## trigonal ordered Hg0.25Zn0.75S (#156), -1.5% isotropic strain within the (0001) plane
HSE06@PBE results
calculated VBM–CBM gap: 1.71 eV

## Cd5ZnS3Se3 (P3m1), -0.5% biaxial strain in the (0001) plane
HSE06@PBE results
calculated VBM–CBM gap: 1.47 eV

## tetragonal GeOSe (#129)
DFT-PBEsol results
calculated VBM–CBM gap: 0.00 eV

## monoclinic ordered Hf0.25Zr0.5Ti0.25Se2 (#10), +1% isotropic strain within the (100) plane
GFN1-xTB (tight binding) results
calculated VBM–CBM gap: 0.00 eV

## rhombohedral TlBiS2 (#166), +1.5% biaxial strain in (0001), no Poisson relaxation
HSE06@PBE results
calculated VBM–CBM gap: 0.95 eV
measured: unstrained TlBiS2 (R-3m): band gap 0.4 eV

## SrSnO3 (R-3), on the lattice of CdSnO3
HSE06@PBE results
calculated VBM–CBM gap: 4.99 eV
measured: unstrained SrSnO3 (orthorhombic, Pnma): optical gap 3.88 eV (powder, UV-Vis reflectance)

## tetragonal MoCu (#123)
RPBE results
calculated VBM–CBM gap: 0.00 eV

## ZrPCl (P-4m2), at 0.5 GPa
GW (G0W0@PBE) results
calculated VBM–CBM gap: 1.04 eV

## hexagonal Ge2SiC (#187), under 0.5 GPa pressure
GFN1-xTB (tight binding) results
calculated VBM–CBM gap: 0.00 eV

## Ba2FeNbO6 (P4/mmm)
DFT-PBE results
calculated VBM–CBM gap: 0.00 eV

## Cd3SeTe2 (I-4m2), at 1.5 GPa
DFT-PBEsol results
calculated VBM–CBM gap: 0.55 eV

## SiCO4 (P21), +2.4% biaxial strain in the (010) plane
DFT-r2SCAN results
calculated VBM–CBM gap: 7.10 eV